Simulation summary

- ZnSn2Br6 (Cm): Meep, on r2SCAN with the gap of HSE06 wire-grid polarizer extinction ratio at 193 nm 21.2 dB, WGP transmittance at 193 nm 27 %